amorphous In-Ga-Zn oxide (In:Ga:Zn = 3:1:2), Zn atom (bonded to 4 O at 1.89 to 2.09 Å), defect-free, quenched sample 1; r²SCAN with semicore states (remark: such values missed their lab check; a learned potential made the glass); ⁶⁷Zn quadrupole coupling C_Q (eQV_zz/h): 29.5 MHz
the 180° domain wall on (11-20) in wurtzite ZnSe, the armchair inversion boundary, at +3% biaxial strain across the polar axis; r²SCAN+rVV10 (remark: this method missed its lab check); domain-wall expansion (wall-normal): 10 pm
SiH3(NMe2) adsorbed on Si(111), with one H on each top Si atom, 0.87 intact molecules per nm²; RPA+rSE@PBEsol//r²SCAN+rVV10 (remark: not checked against measurements); adsorption energy E_ads (negative = exothermic): -0.29 eV
gas-phase reaction Y(NEt2)3 → Y(NEt2)2 + NEt2; a collision-limit estimate on CCSD(T)//PBE0-D3(BJ) (remark: not checked against measurements); log10 of an upper bound on the high-pressure rate constant in s⁻¹ at 200 °C: -19.6; log10 of an upper bound on the high-pressure rate constant in s⁻¹ at 300 °C: -12.5; log10 of an upper bound on the high-pressure rate constant in s⁻¹ at 400 °C: -7.5
Sn-doped tetragonal ZrO2 (P42/nmc) with 12.5% of the cation sites substituted, fully relaxed Zr28Sn4O64 supercell, one special quasi-random structure; DFT-r2SCAN (remark: not checked against measurements; the tetragonal cell is distorted, and is tetragonal only on average); mean optical dielectric constant: 4.95
α-cristobalite SiO2(101) surface with a coverage of 4.9 F/nm², etch step (*O)SiF3 + COF2(g) → *OCOF + SiF4(g) (COF2 breaking the last Si-O back bond; once the site has reacted with 2 HF), cell area 1.63 nm²; RPBE//r²SCAN+rVV10 (remark: not checked against measurements; a better way to the gas may need less); desorption energy E_des of the volatile product: -0.20 eV
amorphous In-Ga-Zn-O (In:Ga:Zn = 5:1:6), O atom (bonded to 2 In and 2 Zn; 3.38 Å from the defect) at an O vacancy holding two H (charge 0; as two H on metals; the missing O was bonded to 1 In, 1 Ga and 1 Zn; nearest metals Zn at 1.9 Å, Ga at 1.9 Å, In at 2.3 Å, Zn at 3.4 Å and Zn at 3.5 Å); HSE06 on r²SCAN geometries (remark: such values missed their lab check; a learned potential made the glass; the sign means little, as η is near 1); ¹⁷O quadrupole coupling C_Q (eQV_zz/h): 3.58 MHz
amorphous In-Ga-Zn oxide (In:Ga:Zn = 2:3:1); DD-RSH-CAM (Thomas-Fermi range) (remark: a learned potential made the glass; this method's gaps are too wide, to judge by measurements; larger cells give narrower gaps); computed gap with band-tail states included: 4.45 eV
gaseous IrOCl4, name: tetrachlorooxoiridium; binary-encounter-Bethe (BEB) theory on Hartree-Fock orbitals with an ωB97M-V threshold (remark: not checked against measurements; its ionization threshold is unsure; Hartree-Fock's electronic state may differ from DFT's); maximum total electron-impact ionization cross section: 17.2 Å²; E(σ_max) for electron-impact ionization: 77 eV
Cr single atom on pristine InSe monolayer, free-standing; RPBE on r²SCAN+rVV10 geometries (remark: the same calculation in r2SCAN+rVV10 missed its lab check); −ΔE_ads at the most stable site, relative to the free atom: 1.11 eV
clean RuAl(110), C atom (in C14H17Ru; bonded to H, 2 C and Ru, and to Ru of the surface) of reacted Ru(EtCp)2 (split into C14H17Ru (on Al and Ru) and H (on Ru)), at a coverage of 1.00/nm²; PBEsol ΔSCF on r²SCAN+rVV10 geometries (remark: its lab check passed, but had no case like this; other products may be lower); binding energy Eb of the carbon 1s level with respect to the Fermi energy after calibration to one experimental line: 284.55 eV
gas-phase dissociative electron attachment e⁻ + BMe → B⁻ + CH3; r²SCAN-D4//ωB97X-D3(BJ) (remark: not checked against measurements); thermochemical threshold at 0 K: 3.15 eV